Calculated properties

At the r²SCAN level, the C-Mg pair (C_i–Mg_Si) in 4H-SiC (4H polytype, charge -2, on the Si site with 4 C at 1.88 to 1.89 Å and the C site with 4 Si at 1.88 to 1.90 Å, atom: Si with 5 C at 1.85 to 1.94 Å, 1.9 Å from the defect) shows a Bader charge of Si (ground state) of 2.80 e and a change in the Bader charge of Si (from the perfect crystal) of 0.07 e.
According to r2SCAN on r2SCAN+rVV10 geometries, a surface Si atom (bonded to 2 Si, and to In of the adsorbate; 0.8 Å above the adsorbate-free surface's top heavy atom) beside reacted InMe3 (split into CH3In (on Si) and 2 × CH3 (on Si)) on adsorbate-free Si(111) (2×2) surface with adatoms and rest atoms (at a coverage of 0.65/nm²) (remark: the real surface's full reconstruction is left out; other products may be lower) has a Bader charge of Si (ground state) of 0.01 e and a Bader charge of Si (with the core hole, counting its charge) of -0.62 e.